DFT results

Task: estimate the r²SCAN result for PbBiO2I (lead bismuth oxyiodide) (space group Cmcm).
Answer: net magnetization 0.00 μB per atom

Task: estimate the r2SCAN+rVV10 result for LaCu5PO (space group P4/nmm).
Answer: net magnetization 0.00 μB per atom

Q: What does r²SCAN give for Th2Si(P2O7)3 (space group P21/m)?
A: The net magnetization is 0.00 μB per atom.

Q: What does r²SCAN give for YTc2Si2B (space group P4/mmm)?
A: The net magnetization is 0.00 μB per atom.

Task: estimate the r2SCAN+rVV10 result for CaAuBi (space group F-43m).
Answer: net magnetization 0.00 μB per atom

Q: What does PBEsol give for YB3O6 (space group C2)?
A: The net magnetization is 0.00 μB per atom.

Q: What does r2SCAN+D4 give for TiOCl2 (space group Immm)?
A: The net magnetization is 0.00 μB per atom.

Q: What does r²SCAN give for NaCa3SiSb (space group Pmc21)?
A: The net magnetization is 0.00 μB per atom.

Task: estimate the rev-vdW-DF2 result for Zr2SeBr5 (space group Amm2).
Answer: net magnetization 0.00 μB per atom

Q: What does PBEsol give for SrRh4Zn6 (space group P-6m2)?
A: The net magnetization is 0.00 μB per atom.

Q: What does r²SCAN give for LiReO4 (space group Fd-3m)?
A: The net magnetization is 0.00 μB per atom.

Q: What does HSE06 give for Ca3SiO (space group C2221)?
A: The net magnetization is 0.00 μB per atom.